CuO$_{4}$Ru (#30), Sn dopant on a Ru site, sublattice concentration 1/4 by r2SCAN (remark: doubtful: a missing or small moment may come from starting with too little spin, or none) → density of states within about 0.4 eV of the Fermi level 0.554 states/eV per atom
Bi$_{3}$Cs$_{4}$Tl (#25), neutral F interstitial, 32-atom supercell by r2SCAN → largest shift of a host atom 0.450 Å
BaRh2In (R-3m) by PET-OMAD-S (machine-learned potential) → energy of formation -0.3 eV/atom
Rb2MgCl2Br2 (I4/mmm), (100) surface, 10.0 Å film by r2SCAN → electron affinity 1.4 eV
Al$_{4}$CoNi$_{2}$(0001) surface (#166), 12.9 Å thick film by r2SCAN → mean distance to the nearest neighbour 2.422 Å, distance between the film's outermost nuclei 11.30 Å, shortest distance between two atoms 2.401 Å
Bi$_{3}$InS$_{2}$SeTe$_{3}$ (#44) by SOGGA (remark: doubtful: it includes the strain energy of another functional's geometry) → energy of mixing from In4S2SeTe3 and Bi4S2SeTe3 in the Imm2 structure -3.940 meV/atom
Co5PdNi6 (Cmmm), neutral Co vacancy (site 1 of 3), 36-atom cell, from the pure elements by r2SCAN → defect formation energy 1.9 eV
AuNb$_{6}$Rh (#200), neutral missing Au atom, 32-atom supercell, referenced to the pure elements by HSE06 (remark: doubtful: it includes the strain energy of another functional's geometry) → defect formation energy 3.8 eV
Mo$_{4}$P$_{6}$TaW (#1), neutral missing Mo atom (site 4 of 4), 36-atom supercell by HSE06 → density of states within about 0.4 eV of the Fermi level 0.327 states/eV per atom
CoF$_{6}$Pt (#163), neutral interstitial Co, 48-atom supercell by r2SCAN+rVV10 → net spin moment of the cell 19 μB, largest spin moment on one atom 2.695 μB
Cl$_{6}$PuRb$_{2}$(10-10) surface (#164), 18.8 Å thick film by PBEsol → mean distance to the nearest neighbour 2.763 Å, distance between the film's outermost nuclei 16.72 Å, shortest distance between two atoms 2.540 Å
Cu$_{2}$Hf$_{5}$Ir$_{4}$Zr (#12) by r2SCAN → energy of formation -0.8 eV/atom
Ba$_{2}$MnS$_{3}$ (#62), neutral H interstitial, 48-atom supercell by r2SCAN (remark: not the ground state) → largest shift of a host atom 0.158 Å
Pt$_{2}$SnSr$_{5}$ (#69), Ni dopant on a Pt site, sublattice concentration 1/8 by PBEsol → substitution energy 1.9 eV
AgBaFS(100) surface (#129), 4.2 Å thick film by HSE06 → calculated band gap 2.3 eV
Cd$_{2}$Pb$_{2}$Se$_{5}$Sn (#12), neutral H interstitial, 30-atom supercell by r2SCAN → largest shift of a host atom 0.352 Å
AgPdSb$_{4}$ (#123) by PBEsol → lattice constant a 4.654 Å, lattice constant c 6.798 Å, density 7.909 g/cm³, mean distance to the nearest neighbour 2.853 Å, mean distance from Ag to its 8 nearest neighbours 2.927 Å
PrRuSi$_{2}$(010) surface (#11), 4.1 Å thick film by SevenNet-0 (machine-learned potential) → surface energy 1.2 J/m2
CoCu$_{3}$Y$_{4}$ (#25), Pd dopant on a Cu site (site 3 of 3), sublattice concentration 1/12 by SG4 (remark: doubtful: it includes the strain energy of another functional's geometry) → substitution energy -1.3 eV
ordered CdS$_{0.5}$Se$_{0.5}$ (#59) by LDA → density of states within about 0.2 eV of the Fermi level 0.274 states/eV per atom
platinum digermanide (PtGe$_{2}$) (#14) by HSE12s → density of states within about 0.4 eV of the Fermi level 0.344 states/eV per atom
Au$_{2}$Cu(001) surface (#62), 8.3 Å thick film by WC (remark: doubtful) → work function 4.6 eV
InO$_{4}$Ru (#13) by HSE06 (remark: not the ground state) → volume 12 Å³/atom
FeMnTi$_{2}$(110) surface (#225), 8.3 Å thick film by r2SCAN (remark: doubtful) → net moment 0.6 μB/atom
Ca$_{2}$Cu$_{4}$Ge$_{4}$Y (#12), Sr dopant on a Ca site, sublattice concentration 1/6 by PET-OMat-S (machine-learned potential) → substitution energy 0.5 eV
K$_{2}$O$_{3}$SW (#2), Ta dopant on a W site, sublattice concentration 1/4 by ωB97X (remark: doubtful) → calculated widest gap near the Fermi level 7.504 eV
Ca$_{2}$PdPt$_{3}$Zn$_{4}$ (#115), Cd dopant on a Zn site (site 2 of 3), sublattice concentration 1/16 by r2SCAN+D3(BJ) → density of states within about 0.4 eV of the Fermi level 0.302 states/eV per atom
Au$_{2}$GaLa$_{2}$(100) surface (#127), 15.7 Å thick film by HSE06 → calculated band gap 0.0 eV
Ba$_{3}$Mg$_{4}$Zn$_{4}$ (#121), La dopant on a Ba site, sublattice concentration 1/9 by HSE06 → density of states within about 0.4 eV of the Fermi level 0.696 states/eV per atom
Bi$_{2}$CaO$_{4}$ (#12) by vdW-DF-C09 → energy of formation -1.9 eV/atom
GaMnZn$_{11}$ (#8) by r2SCAN → density of states within about 0.4 eV of the Fermi level 0.323 states/eV per atom, spin polarisation near the Fermi level -22.89 %, largest spin moment on one atom 3.258 μB
B$_{2}$Ga$_{3}$NP$_{4}$ (#160) by PBEsol → energy of formation -0.2 eV/atom